Computed values

Compound, System, Method, Remark, "Log10 of the reaction probability per collision from the gas (300 °C, if the layer doesn't block it)"
reaction N2H4* → 2 NH2* on Ru(0001) precovered with 1.3 cod per nm², "1.59 nm² cell, cod: 1,5-cyclooctadiene", harmonic transition-state theory on RPBE//rev-vdW-DF2, any barrier to entering the layer is left out, -2.6
"AlI3* → AlI2* + I* on Al3Ta(110), Al-terminated, 8.6 CH3O nm⁻² precoverage", supercell area of 1.4 nm², harmonic transition-state theory on rev-vdW-DF2, "this method missed its lab check on clean surfaces' barriers; the layer has a lower arrangement that the search missed; the surface itself rearranges; only an estimate, as no saddle converged; may be too fast, as any rise to the separated fragments isn't counted", -6.9